## porous methylated silica glass (SiCOH) containing two CH3 groups per three Si (modeled by Si27C18O45H54), one CH4 molecule, energetically preferred site in one glass model, centered 2.91 Å from the nearest atom of the unperturbed network, closest approach H–H at 2.51 Å
r2SCAN+rVV10 results
remark: not checked against measurements; the glass is a bond-switching model
insertion energy (from the gas phase, negative when bound): -0.23 eV
E_sol(with ZPE) − E_sol(without ZPE): 0.03 eV

## a-SiCN:H with 21 at.% H (modeled as Si46N32C26H28), one Xe atom, lowest-energy solute site in one amorphous cell, centred 2.22 Å from the nearest atom of the solute-free host, minimum solute–host separation r(Xe–H) = 2.30 Å
r2SCAN on r2SCAN+rVV10 geometries results
remark: not checked against measurements; the glass is a bond-switching model
insertion energy (from the gas phase, negative when bound): 1.41 eV

## copper dialuminide [I4/mcm, #140], In_Cu
optB86b-vdW on r2SCAN geometries results
remark: not checked against measurements
dissolution energy of In with elemental bulk In and Cu as reference states: 1.83 eV

## Re [P63/mmc], Si on Re's site
PBEsol on r2SCAN geometries results
remark: not checked against measurements
dissolution energy of Si, referenced to bulk Si: -0.10 eV